First-principles data

Task: estimate the PBEsol result for NbVN₂ in Pmm2 ((001) plane strained biaxially by +0.75%).
Answer: volume 9.7 Å³/atom

Q: What does PET-OMat-S+D3(BJ) (machine-learned potential) give for LuTlPI in R3m?
A: The lowest optical phonon at the zone centre (negative if imaginary) is 52.43 cm⁻¹.

Q: What does SevenNet-0 (machine-learned potential) give for BaCaHf₂O₆ in Pmm2?
A: The energy of formation is -3.37 eV/atom.

Task: estimate the PBE+D3(BJ) result for Tl2Na2OBr2 in I4/mmm.
Answer: energy of formation -1.06 eV/atom

Q: What does PBE+D3(BJ) give for Sr2CuO2I2 in I4/mmm (-2.4% uniaxial strain along [110])?
A: The lattice constant a is 3.996 Å, the lattice constant c is 19.77 Å, the density is 5.520 g/cm³, the mean distance to the nearest neighbour is 2.540 Å, the shortest distance from I to its first shell of neighbours is 3.288 Å and the longest distance from I to its first shell of neighbours is 3.422 Å.
In experiments on unstrained Sr2CuO2I2 (K2NiF4 type, I4/mmm), a = 4.03 Å.

Task: estimate the PBE+D3(BJ) result for Mg2PI in R3m.
Answer: lowest optical phonon at the zone centre (negative if imaginary) 49.52 cm⁻¹

Task: estimate the PW91 result for L10 FeNi ((001) plane strained biaxially by -1%).
Answer: calculated band gap 0.00 eV

Q: What does GLLB-SC give for Ge₄SSe₂Te in Pm (uniaxial [010] strain of +1.5%)?
A: The calculated band gap is 1.00 eV.

Q: What does rSCAN give for rokühnite (H₄FeO₂Cl₂) (remark: doubtful: it relaxed to a cell whose proportions differ from the given one's by over 8%)?
A: The largest spin moment on one atom is 3.641 μB.

Task: estimate the PBEsol result for GaAlSb₂ in P3m1 ((112̄0) plane strained biaxially by -1%).
Answer: lowest optical phonon at the zone centre (negative if imaginary) 36.62 cm⁻¹

Q: What does GW (G0W0@PBE) give for Cu₂AlGaO₄ in P3̄m1?
A: The calculated smallest direct gap is 3.253 eV.

Q: What does PBEsol give for MgGeO₃ in Cm (uniaxial ε_[100] = +1%, ε⊥ = 0) (remark: doubtful: the gap is so narrow that the bands may be inverted)?
A: The mean electron mass is 0.23 m_e.